crystal, symmetry, system, functional, remark, result
MgZn7Se8, F-43m, "substitutional Cu on the Zn site, ordered-alloy cell, site 4b, Se coordination number 4, mean interatomic distance to these Se atoms 2.47 Å", r²SCAN with HSE06 band edges + a polaron self-interaction correction, this method missed its lab check on levels, zero phonon line (electron capture at charge 0) 1.28 eV; relaxation energy (electron capture at charge 0) 0.18 eV; mean phonon energy (electron capture at charge 0) 22 meV; lower bound on the Huang Rhys factor (electron capture at charge 0) 8.0; classical barrier to nonradiative capture (electron capture at charge 0) 1.72 eV; emission width at 300 K (electron capture at charge 0) 0.23 eV
polar orthorhombic hafnia, Pca2_1, "substitutional La on the Hf site, charge +2, spin 3/2, about C1 symmetry, nucleus: O with 3 Hf at 2.14 to 2.27 Å and 1 O at 2.29 Å, with the most spin", DD-PBE0 on HSE06 geometries, "a lower, rearranged state exists; the ground state is unsure; the defect's images may have set the spin's place; the electron may be partly the host's own", isotropic ¹⁷O hyperfine coupling a -17.9 MHz; axial ¹⁷O hyperfine coupling b (A∥ = a + 2b) -30.5 MHz; quadrupole coupling eQVzz/h of ¹⁷O -8.76 MHz; net spin on the atom (in its Voronoi cell) 0.589 electrons
bixbyite In2O3, Ia-3, "Si on In's site next to Si on In's site, charge +2, C1 symmetry, local vibrational mode: the 6th highest of 8 found about its light atoms", r²SCAN, "its lab check passed, but had no case like this; further local modes may be missing", harmonic wavenumber 743 cm-1; harmonic wavenumber (³⁰Si in place of ²⁸Si at both of the defect's Si) 732 cm-1; harmonic wavenumber (¹⁸O in place of ¹⁶O at an O 1.70 Å from the defect's Si) 734 cm-1
gas-phase silylation reaction CoCl2 + SiHCl3 → Co(SiCl3)Cl + HCl, -, -, ωB97X-D3(BJ), -, "activation entropy at 298 K and 1 bar (from separated reactants, quartet path) -133.7 J/(mol K); zero-point contribution to the activation enthalpy (from separated reactants, quartet path) -7.5 kJ/mol"